Computed values

With revPBE, we obtain for a 2D sheet of Ga6Se3Te2S a theoretical energy band gap of 2.09 eV.

With revPBE+D3(BJ), we obtain for an iodine dopant on a selenium site (ISe) in Ga4SeS3 (space group P3m1) (-2.4% biaxial strain in the (0001) plane, 1/4 doping) a theoretical largest E_g near the Fermi energy of 1.377 eV and a theoretical ε(lowest unoccupied) − ε(highest occupied) of 0.000 eV.

With PW91, we obtain for SnZrHfGeO8 (space group Pm) (remark: doubtful: it includes the strain energy of another functional's geometry) a formation enthalpy of -2.53 eV/atom.

Calculations on the (100) face of gallium bismuthide (GaBi) (space group P4/nmm) (7.0 Å thin film) with GGA-PBE yield an average DOS within approximately ±0.2 eV of the Fermi level of 0.563 states/eV per atom.

With GGA-PBE, we obtain for a selenium dopant on a nitrogen site (SeN) (site 1 of 2) in beta-silicon nitride (1 out of 16) an a-axis lattice constant of 7.843 Å, a cell parameter along the c axis of 2.964 Å, an average distance from the impurity site to the 3 nearest atoms of 2.316 Å and a change in cell volume per atom of 5.206 %.

With GGA-PBEsol, we obtain for Al2Sc3N5 (space group Immm) a volume of 10.1 Å3/atom.

Calculations on a film, in (10-10) orientation, of Al6C3SeS2 (t_film ≈ 10 Å, surface ∥ parent {11-20}_hex, Sc replacing the outermost Al) with GGA-PBEsol yield an electron affinity (EA) of 1.90 eV.

With DFT-LDA, we obtain for a film, in (110) orientation, of BiNa (roughly 14 Å in thickness, corresponding to a {100} face of the cubic parent) an average DOS within approximately ±0.2 eV of the Fermi level of 0.453 states/eV per atom.